First-principles data

| Compound | Symmetry | Case | Method | Remark | Result |
|---|---|---|---|---|---|
| amorphous mixed oxide of indium, gallium and zinc in the atomic proportions 4:2:3 | - | In atom (neighbours O at 2.08, 2.12, 2.13, 2.24 and 2.25 Å; nearest metal Ga at 3.19 Å; 2.34 Å from the defect) at an O vacancy (charge +2; the missing O was bonded to 2 In and 1 Ga; nearest metals In at 2.3 Å, In at 2.3 Å, Ga at 2.4 Å, Zn at 2.6 Å and Zn at 3.4 Å) | LAK on r²SCAN geometries | such values missed their lab check, which had only other elements; a learned potential made the glass | ¹¹⁵In C_Q -222 MHz; η (EFG) 0.78 |
| fcc Ni | - | F_i center, in the energetically most favorable arrangement on its migration route | DFT-PBEsol | - | solute local moment 0.1 μB; defect-induced magnetic moment change ΔM 0.3 μB |
| inward fluorine diffusion at CoSi2(111) (Si-terminated) | - | most weakly bound atom of a 10.1 atoms/nm² F adlayer (5 per cell), the rest remaining adsorbed, from its most stable subsurface site within 2.58 Å of the surface to its most stable site at a depth of 2.58–5.16 Å | RPBE + harmonic transition-state theory on rescaled rev-vdW-DF2 geometries and vibrations | not checked against measurements; the thin clean slab is slightly more stable with its upper planes slid; a whole plane shifted sideways, so it may depend on the slab's size; metastable, as a structure with a displaced host atom lies lower | log10 k (k in s⁻¹) at 200 °C 7.4; log10 k (k in s⁻¹) at 300 °C 8.3; log10 k (k in s⁻¹) at 400 °C 9.0 |
| (01-12) surface of α (corundum, R-3c) Al2O3 | - | with water at a chemical potential of -1.5 eV from a free molecule's energy at 0 K, lowest termination found | r²SCAN+rVV10 | this method missed its lab check | surface energy 1.71 J/m² |
| a 4-atom Cu cluster on a free monolayer of MoS2, with one top S in 16 missing | - | lowest form found, unreacted with the surface | HSE06+D3(BJ)//r²SCAN+rVV10 | the same calculation in r2SCAN+rVV10 missed its lab check; each separated part has a vacancy of its own | average adatom–adatom binding energy per atom of the cluster, isolated-adatom reference (positive = attractive) -0.44 eV; energy required to break up into separate 2- and 2-atom clusters on the surface 0.30 eV |
| amorphous mixed oxide of indium, gallium and zinc in the atomic proportions 2:1:1 | - | In atom (with a share of the trapped electrons; neighbours O at 2.12, 2.18, 2.20 and 2.33 Å; nearest metal In at 2.98 Å; 1.92 Å from the defect) at an O vacancy (charge 0; the missing O was bonded to 4 In; nearest metals In at 1.7 Å, In at 1.9 Å, In at 2.4 Å, In at 2.7 Å and In at 3.6 Å) | LAK ΔSCF on r²SCAN geometries | not checked against measurements; a learned potential made the glass | core-electron binding energy shift ΔCEBE of In 3d from the In mean in the defect-free film 0.03 eV |
| gas-phase dissociative ionization e⁻ + Si(CH2SiMe3)F3 → Si(CH2SiMe3)F2 + F⁺ + 2 e⁻ | - | - | r²SCAN-D4//ωB97X-D3(BJ) | not checked against measurements | 0 K thermochemical threshold energy 24.39 eV |
| cubic Au | Fm-3m | v_Au-Co_Au associate, in the energetically most favorable arrangement on its migration route | DFT-r2SCAN | - | solute local moment 2.1 μB; defect-induced magnetic moment change ΔM 2.1 μB |
| wurtzite OZn | P63mc | v_Zn-F_O associate, charge 0, spin 1/2, about C1 symmetry, nucleus: O with 3 Zn at 2.00 to 2.01 Å, with the most spin | r²SCAN on HSE06 geometries | - | eQV_zz/h at the ¹⁷O nucleus -5.99 MHz; N↑ − N↓ in the atom's Voronoi cell 0.527 electrons |
| W(110) (clean surface) | - | reaction Hf(OiPr)4 → C12H27HfO4* + H* (by C-H scission; Hf(OiPr)4 = tetraisopropoxohafnium) at a full inhibitor layer of butanethiol (bound by BuSH → C4H9* + S* + ½ H2; 2.7 per nm²), 1.48 nm² supercell | optB88-vdW//r²SCAN+rVV10 | not checked against measurements | ΔEr for forming the adsorbed products from the non-interacting reactants -1.15 eV |
| the gas-phase dissociative ionization e⁻ + RuBr4 → RuBr3⁺ + Br + 2 e⁻ | - | - | B2GP-PLYP-D3(BJ)//ωB97X-D3(BJ) | not checked against measurements; a ground state's spin is unsure | 0 K thermochemical threshold energy 11.26 eV |
| O-site vacancy in the amorphous phase of Ga2O3 | - | realization no. 3 of the 180-atom cell | DFT-r2SCAN | a learned potential made the glass; not checked against measurements; the RPA puts such levels lower in energy | EC − ε(+2/0) with each charge state at its lowest-energy site 0.10 eV |
| vacuum-separated Hf0.5Zr0.5O2 (101) slab containing 6 cation planes and constructed from the tetragonal structure (space group P42/nmc) | - | indexed with a = 3.6 Å, b = 3.6 Å, c = 5.2 Å, alternating Hf/Zr planes, (1×2) surface cell, unpassivated | LDA on r²SCAN+rVV10 geometries | not checked against measurements | surface energy (mean of both faces) 1.42 J/m2; E − E(bulk monoclinic P21/c) 418.3 meV per cation; E(parent bulk) − E(monoclinic P21/c bulk) 84.7 meV per cation; vacuum-level difference ΔE_vac between the two sides (absolute value) 0.03 eV |
| the reaction NiCl2* + H* → NiCl* + HCl* on Al/Ni-terminated NiAl(110) | - | - | r²SCAN+rVV10//rev-vdW-DF2 | the same calculation in rev-vdW-DF2 missed its lab check | activation energy relative to the separately adsorbed reactants 1.71 eV |
| ZnEt2 adsorbed on hydroxylated monoclinic HfO2(-111), with 2.3 terminal OH, 2.3 bridging OH and 2.3 H2O per nm² | - | adsorbed without dissociation, 0.76/nm² | RPBE-D3//r²SCAN+rVV10 | not checked against measurements | adsorption energy E_ads (negative = exothermic) -0.65 eV |
| Cl-covered Si(001)-2×1 with rebonded SB steps | - | reaction SiH2(g) + Cl* → SiH2Cl* (insertion in a surface bond) at a surface Si atom that is rebonded to a step, 4.73 nm² cell | RPBE//r²SCAN+rVV10 | not checked against measurements; a structure isn't fully relaxed | reactant adsorption energy (negative if bound) -1.08 eV; ΔE_rxn from the separated reactants to the product, at the most favourable site found -2.36 eV |